An O atom (bonded to 1 In and 2 Ga; 2.77 Å from the defect) at an O vacancy (charge +2; the missing O was bonded to 1 In, 2 Ga and 1 Zn; nearest metals Ga at 2.1 Å, Ga at 2.2 Å, In at 2.5 Å, Zn at 2.8 Å and Ga at 3.7 Å) in amorphous InGaZnO₄ with a low mass density of 5.53 g cm⁻³ was studied in HSE06 on r²SCAN geometries (remark: such values missed their lab check; a learned potential made the glass), where its C_Q(¹⁷O) equals 5.61 MHz.